Calculated properties

1. LaPtSb (P63mc), neutral missing La atom, 24-atom cell, from the pure elements: HSE06 (remark: doubtful: it includes the strain energy of another functional's geometry) formation energy E_f 4.9 eV